Computed values

When an antimony dopant on a tellurium site (next to 2 Cd and 2 Zn) in ordered Cd0.5Zn0.5Se0.25Te0.75 [P-4m2] (1 in 12) is calculated with DFT-LDA (remark: doubtful: it includes the strain energy of another functional's geometry), the substitutional energy is 1.33 eV.
We ran r2SCAN meta-GGA on the (110) surface of YSc2In2N5 [I4/mmm] (4.6 Å film) and found that its theoretical direct gap Eg,dir is 0.378 eV.
We ran HSE06 hybrid DFT on a (100) slab of YPd2Si2 [I4/mmm] (10.2 Å film) and found that its electron work function is 4.34 eV.
When SrPt2Ge [P63/mmc] is calculated with r2SCAN+D3(BJ)-ATM, the density of states within about 0.2 eV of the Fermi energy is 0.453 states/eV per atom.
We ran PET-OMAD-S (machine-learned potential) on a silicon dopant on a germanium site in LaYGeSe [R3m] (1 in 7) and found that its substitutional energy is 0.39 eV.
We ran r2SCAN meta-GGA on a (110) slab of Sr2Ca2In2N [I41/amd] (7.3 Å film) and found that its surface energy per unit area is 0.78 J/m^2.
When the (100) surface of AuAg2Sn [I-4m2] (8.6 Å film) is calculated with HISS, the theoretical Eg is 0.00 eV.
When an antimony dopant on a tellurium site in Cu2CdSiS2Te2 [C2] (1 in 8) is calculated with r2SCAN+SOC (remark: doubtful: it includes the strain energy of another functional's geometry), the substitutional energy is 1.09 eV.
We ran r2SCAN+rVV10 on LaCoIr [Imma] and found that its density of states within about 0.4 eV of the Fermi energy is 1.071 states/eV per atom.
When SrRh3Zn2 [P6/mmm] is calculated with DFT-LDA, the theoretical Eg is 0.00 eV.
When a (100) slab of NaAcPb2S4 [I4/mmm] (5.9 Å film) is calculated with BEEF-vdW, the theoretical Eg is 2.20 eV.
When LiRaAgAs2 [F222] is calculated with DFT (PBEsol), the V/N is 22.8 Å^3/atom.
When a platinum dopant on a copper site (site 2 of 3) in Co3Ag2Cu3 [P3m1] (8.33% Pt) is calculated with r2SCAN meta-GGA, the a-axis lattice constant is 2.634 Å, the unit-cell parameter c is 17.31 Å, the mean dopant-site bond length (CN = 12) is 2.619 Å and the ΔV/V (per-atom volumes) is 0.986 %.
When a lead dopant on an indium site (6-fold site) in orthorhombic barium indium oxide (1 in 8) is calculated with r2SCAN meta-GGA, the a-axis lattice constant is 16.68 Å, the b is 6.221 Å, the unit-cell parameter c is 6.035 Å, the mean dopant-site bond length (CN = 6) is 2.288 Å and the ΔV/V (per-atom volumes) is 2.115 %.
We ran r2SCAN meta-GGA on a neutral rhodium antisite on the gold site (next to 6 Rh and 8 Zn) in Rh2Au3Zn4 [P-3m1] (36-atom cell) and found that its density of states within about 0.4 eV of the Fermi energy is 0.262 states/eV per atom.
We ran HSE12 on a freestanding sheet of chromium thiochloride (CrSCl) [Pmmn] (1 layer) and found that its net magnetization is 1.00 μB/atom.
We ran HSE06 hybrid DFT on EuGe2-type barium silicide and found that its density of states within about 0.4 eV of the Fermi energy is 0.232 states/eV per atom.
When a mercury dopant on a zinc site in beta-zinc(II) oxalate (1 in 6) is calculated with DSH, the theoretical widest DOS gap near the Fermi level EF is 7.062 eV and the theoretical HOMO-LUMO gap is 7.062 eV.
We ran HSE06 hybrid DFT on Au substituting for Rh (next to 8 Mg and 4 Rh) in Mg2WRh3 [P4/mmm] (1 in 12) and found that its density of states within about 0.4 eV of the Fermi energy is 0.420 states/eV per atom.
We ran HSE06 hybrid DFT on Rb2MgSnTe4 [I-42m] and found that its ΔHf is -0.87 eV atom⁻¹.
We ran r2SCAN meta-GGA on a neutral Ge vacancy in Y4GeSnSe2 [I-4m2] (32-atom cell) and found that its mean radial displacement of the defect's first coordination shell (positive outward) is 0.111 Å and its displacement d_max of the most displaced host atom is 0.138 Å.
When the neutral lithium interstitial in In3Al2N3As2 [Cm] (30-atom cell) is calculated with r2SCAN meta-GGA, the displacement d_max of the most displaced host atom is 0.162 Å.
When a (311) slab of antifluorite dilithium oxide (13.8 Å film) is calculated with r2SCAN meta-GGA, the surface energy per unit area is 1.66 J/m^2.
When a (001) slab of Ba2MoO4 [I4/mmm] (6.7 Å film) is calculated with HSE06 hybrid DFT, the density of states within about 0.2 eV of the Fermi energy is 0.395 states/eV per atom.
When a gold dopant on a hafnium site (13-fold site) in Hf3Te2 [I4/mmm] (1 in 15) is calculated with mBEEF (remark: doubtful: it includes the strain energy of another functional's geometry), the substitutional energy is 0.43 eV.
We ran SOGGA on a cadmium dopant on an aluminum site (13-fold site) in Ti6Ir7Al16 [Fm-3m] (1 in 16) and found that its substitutional energy is 1.75 eV.
When a zinc dopant on a platinum site in PtNiAl2 [I-4m2] (1 in 9) is calculated with r2SCAN+rVV10, the substitutional energy is 1.71 eV.
We ran HSE06 hybrid DFT on a neutral zinc antisite on the mercury site (next to 2 S and 2 Te) in ordered Hg0.5Zn0.5S0.25Te0.75 [Cm] (32-atom cell) and found that its theoretical widest DOS gap near the Fermi level EF is 0.748 eV and its theoretical HOMO-LUMO gap is 0.748 eV.
We ran r2SCAN meta-GGA on a neutral manganese antisite on the indium site in MnCu4In [P63mc] (36-atom cell) and found that its density of states within about 0.4 eV of the Fermi energy is 0.337 states/eV per atom, its spin polarization near EF is -1.57 %, its net spin magnetisation per cell is 30.28 Bohr magnetons and its maximum site-projected spin moment is 4.307 Bohr magnetons.
When a (11-20) slab of Sc4Zn3Al [R-3m] (9.4 Å film) is calculated with HSE12, the theoretical Eg is 0.00 eV.
We ran MGGAC on BeZn2S3 [Imm2] (remark: doubtful) and found that its conduction-band effective mass is 0.41 m_e.
When Pd2CuAgBr12 [C2/m] is calculated with vdW-DF2 (remark: doubtful: it includes the strain energy of another functional's geometry), the energy of mixing ΔE_mix (reference states: PdCuBr6 and PdAgBr6, both in space group C2/m) is 1.097 meV per atom.